According to B3LYP-D4/C-PCM, the second saddle point along the reaction coordinate for Si–Ge cleavage by OH⁻ in water (SiGe modeled as a SiF3-Ge(GeH3)3 cluster) (3 further explicit waters, etchant at 1 mol/L, associative path; at this point: Si-Ge breaks) has a Si–Ge_LG distance (LG: leaving group) of 3.202 Å and an absolute value of the imaginary frequency of 58 cm^-1.
At the B3LYP-D4/C-PCM level, the second transition state in the aqueous cleavage of the Si-Ge bond of SiH(OH)2-GeH3 (a cluster model of SiGe) by water (helped by NH3) (3 further explicit waters, etchant at 1 mol/L, associative path; at this point: Si-Ge breaks) shows a Si–Ge_LG distance (LG: leaving group) of 2.972 Å and an absolute value of the imaginary frequency of 121 cm^-1.